Simulation summary

Formula, Space group, System, Method, Remark, A_iso(²⁹Si) [MHz], ²⁹Si anisotropic hyperfine parameter b (with A∥ = a + 2b) [MHz]
4H-SiC, "P6₃mc, no. 186", "Cl_{C}–Ti_{Si}, 4H polytype, charge +1, spin 1, on the quasi-cubic site of C and the quasi-cubic site of Si, about Cs symmetry, nucleus: Si with 3 C at 1.83 to 1.84 Å and 2 Si at 2.61 to 2.62 Å, 4.14 Å from the atom with the most spin", HSE06, the ground state is unsure; the isotropic part lacks core polarization, -64.5, -26.6